DFT results

## monoclinic hafnium(IV) oxide (P21/c, #14), interstitial Hf (Hf_i), in its lowest form at each charge
HSE results
remark: a doubtful state; not checked against measurements
lowest principal value of the elastic dipole (positive if it expands the crystal) (charge +4, Fermi level at the valence band top): 16.8 eV
middle principal value of the elastic dipole (positive if it expands the crystal) (charge +4, Fermi level at the valence band top): 33.3 eV
highest principal value of the elastic dipole (positive if it expands the crystal) (charge +4, Fermi level at the valence band top): 34.2 eV

## polar o-ZrO2 with 12.5% of the cations replaced by Y and 3.12% of the O sites left vacant as compensation, stress-free, one quasi-random Zr28Y4O62 cell, single domain, axis 1 the long one and 3 along the polarization as counted from fluorite
r2SCAN+rVV10 results
remark: not checked against measurements; a more distorted form of the stress-free polar phase is lower
elastic constant C11: 339 GPa
elastic constant C22: 364 GPa
elastic constant C33: 376 GPa
elastic constant C23: 132 GPa
elastic constant C13: 118 GPa
elastic constant C12: 144 GPa

## amorphous In-Ga-Zn oxide (In:Ga:Zn = 1:1:2), O atom (bonded to 1 In, 1 Ga and 1 Zn; 1.62 Å from the defect) at interstitial H (charge -1; as a hydroxyl; nearest metals Zn at 2.3 Å, Zn at 2.3 Å, Ga at 2.5 Å, Ga at 2.8 Å and In at 3.0 Å)
r²SCAN results
remark: not checked against measurements; a learned potential made the glass; metals trap two of the electrons, and in HSE06 such forms are almost never as stable as charge +1; without the cell's charged background, about 0.2 eV higher per unit of positive charge; with the core hole its sign may differ
initial-state O 1s binding-energy shift (relative to its element's mean in the defect-free film): 0.15 eV
initial-state O 1s binding-energy shift (relative to the same atom without the defect): 0.10 eV

## Br in place of one Sc atom 2.6 Å below the Sc-terminated ScSi(010) surface, axes c < a < b, Br relaxes off the site
r2SCAN+rVV10 on rescaled rev-vdW-DF2 geometries results
remark: the same calculation in rev-vdW-DF2 missed its lab check on pure metals; run without spin, though it may be magnetic
substitution energy (Br taken from gaseous HBr minus ½ H2, Sc returned to solid Sc): 3.93 eV

## *CH2C(O)CHC(CH2)O + *O → *CH2C(O)CHC(CH)O + *OH on Rh(111)
harmonic transition-state theory on r2SCAN+rVV10//rev-vdW-DF2 results
remark: the same calculation in rev-vdW-DF2 missed its lab check on barriers; the slab's lower magnetic state isn't used
log10 of the forward rate constant in s⁻¹ (200 °C, per site at unit coverages): -4.6
log10 of the forward rate constant in s⁻¹ (300 °C, per site at unit coverages): -1.5
log10 of the forward rate constant in s⁻¹ (400 °C, per site at unit coverages): 0.7
log10 of the backward rate constant in s⁻¹ (300 °C, per site at unit coverages): 4.9

## amorphous In2O3, O atom (bonded to 3 In; 3.92 Å from the defect) at interstitial H (charge -1; as a hydroxyl; nearest metals In at 2.6 Å, In at 2.6 Å, In at 2.8 Å, In at 2.9 Å and In at 3.0 Å)
HSE06 on r2SCAN geometries results
remark: such values missed their lab check; a learned potential made the glass; it may ionize in a larger cell; metals trap two of the electrons, and in HSE06 such forms are almost never as stable as charge +1; includes a lasting rearrangement of the glass
quadrupole coupling C_Q of ¹⁷O: 4.70 MHz

## β-Si3N4 (P63/m), interstitial Au, charge -2, spin 1/2, about Cs symmetry, nucleus: Si with 4 N at 1.74 to 1.79 Å, 2.92 Å from the atom with the most spin
HSE results
remark: this charge is never the stable one; the isotropic part lacks core polarization
isotropic ²⁹Si hyperfine coupling a: -10.3 MHz
axial ²⁹Si hyperfine coupling b (A∥ = a + 2b): -0.69 MHz

## hydroxylated α-Al2O3(0001), with 15.3 bridging OH per nm², surface O atom (bonded to 2 Al, and to C of the adsorbate; accepting an H bond from O; level with the adsorbate-free surface's top heavy atom) beside reacted CH2 (turned into CH3 (with H from the slab, on O)), coverage 0.73 per nm²
HSE06 ΔSCF on r2SCAN+rVV10 geometries results
remark: other products may be lower
core-level O 1s binding energy (from the vacuum level of the adsorbate-free surface, calibrated to one measured line): 535.51 eV
core-level O 1s binding-energy shift (relative to the substrate's own line): 1.35 eV

## indium monoantimonide-I, P substitutional on In (PIn)
r2SCAN+rVV10 with HSE06 band edges results
remark: a charge may not be stable; a lower state may be missing; a further charge may be stable; this method missed its lab check
highest stable charge: 2 e

## gas-phase dissociative ionization e⁻ + Se(SiMe3)F → Se(SiMe3) + F⁺ + 2 e⁻
PBE0-D3(BJ)//ωB97X-D3(BJ) results
remark: not checked against measurements
thermochemical threshold energy at 0 K: 20.67 eV

## rutile TiO2 supercell (8 formula units) containing 1 oxygen vacancy and 2 Al substituting for Ti, lowest arrangement found, (101) film clamped to the lattice of RuO2, space group P1, the ideal rutile cell's axes
GGA-PBEsol results
remark: the same calculation in r2SCAN+rVV10 missed its lab check; r2SCAN+rVV10 missed a lab check of how strain shifts anatase's soft mode; undoped rutile TiO2 comes out much too soft
soft-mode frequency along a: 266 cm-1
soft-mode frequency along b: 266 cm-1
soft-mode frequency along c: 127 cm-1
soft-mode share of the ionic permittivity along a: 0.17
soft-mode share of the ionic permittivity along b: 0.14
soft-mode share of the ionic permittivity along c: 0.27

## an α-In2Se3-type monolayer of In2Se3 at the transition state of uniform reversal with its dipole like the polar form's, the polar form is taken with its fourfold metal below and sixfold above, in an applied vertical field D/ε0, positive upward, atoms held fixed
LDA results
remark: not checked against measurements
energy relative to its polar form at -2 V/nm: 42.59 meV per 5-atom cell
energy relative to its polar form at -1 V/nm: 40.17 meV per 5-atom cell
energy relative to its polar form at -0.4 V/nm: 38.76 meV per 5-atom cell
energy relative to its polar form at 0 V/nm: 37.84 meV per 5-atom cell
energy relative to its polar form at 0.4 V/nm: 36.94 meV per 5-atom cell
energy relative to its polar form at 1 V/nm: 35.61 meV per 5-atom cell